Calculated properties

| Formula | Symmetry | Functional | Result |
|---|---|---|---|
| Th5SbTe4 | P4/mmm | r2SCAN+rVV10 | dω/dP of the highest-frequency Γ-point mode 2.76 cm⁻¹ per GPa; −∂ln ω/∂ln V of the highest-frequency phonon at Γ 1.82; dω/dP of the highest Raman-active mode 2.88 cm⁻¹ per GPa; γ_min for Γ-point modes with ω > 50 cm⁻¹ 1.49; bulk modulus under hydrostatic pressure 89 GPa; highest zone-centre vibrational wavenumber excluding the longitudinal-optical (LO) shift 136 1/cm |
| rhombohedral YMg₂Cr₃S₈ | R3̄m, rhombohedral | DFT (r2SCAN) | dω/dP of the highest-frequency Γ-point mode 6.71 cm⁻¹ per GPa; −∂ln ω/∂ln V of the highest-frequency phonon at Γ 1.39; dω/dP of the highest Raman-active mode 6.71 cm⁻¹ per GPa; γ_min for Γ-point modes with ω > 50 cm⁻¹ -0.61; bulk modulus under hydrostatic pressure 78 GPa; highest zone-centre vibrational wavenumber excluding the longitudinal-optical (LO) shift 377 1/cm |
| orthorhombic MoGaGe | Fdd2, orthorhombic | DFT (r2SCAN) | dω/dP of the highest-frequency Γ-point mode 2.98 cm⁻¹ per GPa; −∂ln ω/∂ln V of the highest-frequency phonon at Γ 1.74; dω/dP of the highest Raman-active mode 2.98 cm⁻¹ per GPa; γ_min for Γ-point modes with ω > 50 cm⁻¹ 1.10; bulk modulus under hydrostatic pressure 170 GPa; highest zone-centre vibrational wavenumber excluding the longitudinal-optical (LO) shift 291 1/cm |
| kesterite-type Cu₂ZnSiTe₄ | - | r2SCAN+rVV10 | dω/dP of the highest-frequency Γ-point mode 6.44 cm⁻¹ per GPa; −∂ln ω/∂ln V of the highest-frequency phonon at Γ 1.14; dω/dP of the highest Raman-active mode 6.44 cm⁻¹ per GPa; γ_min for Γ-point modes with ω > 50 cm⁻¹ -1.28; bulk modulus under hydrostatic pressure 60 GPa; highest zone-centre vibrational wavenumber excluding the longitudinal-optical (LO) shift 338 1/cm |
| NaAg4Ga2 | P42/mnm | DFT (r2SCAN) | dω/dP of the highest-frequency Γ-point mode 5.73 cm⁻¹ per GPa; −∂ln ω/∂ln V of the highest-frequency phonon at Γ 2.11; dω/dP of the highest Raman-active mode 5.21 cm⁻¹ per GPa; γ_min for Γ-point modes with ω > 50 cm⁻¹ 0.02; bulk modulus under hydrostatic pressure 69 GPa |
| orthorhombic LaNiSi₂ | Cmcm, orthorhombic | DFT (PBEsol) | dω/dP of the highest-frequency Γ-point mode 5.71 cm⁻¹ per GPa; −∂ln ω/∂ln V of the highest-frequency phonon at Γ 1.81; dω/dP of the highest Raman-active mode 5.71 cm⁻¹ per GPa; γ_min for Γ-point modes with ω > 50 cm⁻¹ 0.93; bulk modulus under hydrostatic pressure 120 GPa; highest zone-centre vibrational wavenumber excluding the longitudinal-optical (LO) shift 378 1/cm |